First-principles data

hexagonal Mn2N in P6_3/mmc was studied in HSE12s (remark: without LO-TO splitting), where its highest optical phonon frequency at Γ equals 657 1/cm. Within SevenNet-0 (machine-learned potential), tetragonal Sr3La2O6 in I4/mmm (remark: without LO-TO splitting) is found to have a highest optical phonon frequency at Γ of 522 1/cm. Within r²SCAN, tetragonal AuCuIn4 in P4/mmm (remark: without LO-TO splitting) is found to have a highest optical phonon frequency at Γ of 163 1/cm. monoclinic Ga3AlN3Sb in Cm ((001) biaxial strain, ε = +2.4%) was studied in PET-OMat-S (machine-learned potential) (remark: without LO-TO splitting), where its highest optical phonon frequency at Γ equals 566 1/cm. Within PBEsol, orthorhombic MnCo4InGa2 in Pmmm (remark: without LO-TO splitting) is found to have a highest optical phonon frequency at Γ of 312 1/cm. Within HSE06, cubic CaLaPdAu in F-43m (remark: without LO-TO splitting) is found to have a highest optical phonon frequency at Γ of 177 1/cm. Within PBEsol, L12 TaCo3 in Pm-3m ((001) biaxial strain, ε = +1.5%) (remark: without LO-TO splitting) is found to have a highest optical phonon frequency at Γ of 258 1/cm. monoclinic HgCd2STe2 in Cm was studied in PET-OMAD-S (machine-learned potential) (remark: without LO-TO splitting), where its highest optical phonon frequency at Γ equals 256 1/cm. Ga2Al2N3P in Cmm2 was studied in PBEsol (remark: without LO-TO splitting), where its highest optical phonon frequency at Γ equals 593 1/cm. monoclinic Pd2InF8 in C2/m (under uniaxial strain of +0.5% in the [010] direction) was studied in PBEsol (remark: without LO-TO splitting), where its highest optical phonon frequency at Γ equals 582 1/cm. orthorhombic CuPb2P3 in Imm2 was studied in PBEsol (remark: without LO-TO splitting), where its highest optical phonon frequency at Γ equals 322 1/cm. rhombohedral CaTaO3 in R3c was studied in MACE-MPA-0 (machine-learned potential) (remark: without LO-TO splitting), where its highest optical phonon frequency at Γ equals 645 1/cm. Within r2SCAN+D3(BJ), GaCl in Cmcm (+0.8% uniaxial strain along [001]) (remark: doubtful: it relaxed to a cell whose proportions differ from the given one's by over 8%; without LO-TO splitting) is found to have a highest optical phonon frequency at Γ of 328 1/cm. rhombohedral Ca2Pd3Si in R-3m ((11-20) biaxial strain, ε = +1%) was studied in PET-OMat-S (machine-learned potential) (remark: without LO-TO splitting), where its highest optical phonon frequency at Γ equals 248 1/cm. Within r²SCAN, Ge3Se4O2 in P1 (-1.2% biaxial strain in the (010) plane) (remark: without LO-TO splitting) is found to have a highest optical phonon frequency at Γ of 798 1/cm. triclinic SnPbAuCl7 in P1 was studied in PBEsol (remark: without LO-TO splitting), where its highest optical phonon frequency at Γ equals 345 1/cm.